Simulation summary

Calculations on the (100) face of rutile CrO2 (P42/mnm, #136) (11.1 Å film) with vdW-DF-cx yield a net spin moment of 0.67 Bohr magnetons per atom.